Crystal	Space group	Case	Theory	Remark	Result
In2NAs	P3m1	+0.75% biaxial strain in the (0001) plane	DFT (PBE)	-	cell volume per atom 22.4 Å³ per atom
laitakarite (Bi4Se3)	#166	-	r2SCAN+rVV10	doubtful: the gap is so narrow that the bands may be crossed or inverted	calculated Eg (direct) 0.108 eV
GeSi9	#119	-	GFN1-xTB (tight binding)	doubtful	effective mass of electrons 0.35 m₀
Ga5Al2P2As5	R3m	-	PET-MAD-S 1.6+D3(BJ) (machine-learned potential)	-	lowest ω_opt(Γ) (< 0 if imaginary) 37.04 cm^-1
ZnSiN2	#156	under uniaxial strain of +2% in the [0001] direction	DFT (PBEsol)	-	ΔE vs. the undeformed cell 4.518 meV atom⁻¹; uniaxial stress (tension positive) 7.009 GPa
GaGe	#194	-	PET-MAD-S 1.6 (machine-learned potential)	-	ΔEf 0.25 eV per atom
BVC2	R3m	-	MACE-MPA-0 (machine-learned potential)	-	cell volume per atom 8.9 Å³ per atom
Fe2CoPt	P2/m	-	PET-OMat-S (machine-learned potential)	-	bulk modulus B0 158 GPa
WGe2	I4/mmm	-	DFT (PBEsol)	-	cell volume per atom 14.9 Å³ per atom
Zn3Ca2Ba2HgO8	#123	under uniaxial strain of +1.6% in the [100] direction	DFT (PBEsol)	-	cell parameter along the c axis 15.30 Å; ρ 6.071 g/cm^3; nearest-neighbor distance averaged over all atoms 2.132 Å; minimum distance from Hg to its nearest neighbors 2.000 Å; maximum first-shell bond length around mercury 2.000 Å; average lateral strain -0.548 %
rock salt LiCl	-	-	DFT (PBE)	doubtful	hole effective mass (harmonic mean over directions) 1.156 m₀
Sr2CP2Cl2	#12	(001)-plane biaxial strain: -1%	PBE0@PBE	-	calculated band gap Eg 2.91 eV
Ta4C5	#87	(001)-plane biaxial strain: -2%	DFT-LDA	-	calculated band gap Eg 0.00 eV
ZrMoS4	#65	1 GPa	r2SCAN meta-GGA	-	maximum first-shell bond length around molybdenum 2.441 Å; volume change -0.996 %
FeYB4	#55	-	DFT (PBE)	-	ΔEf -0.62 eV per atom
TaNbN2	Pmm2	at 10 GPa	revPBE	-	cell volume per atom 10.7 Å³ per atom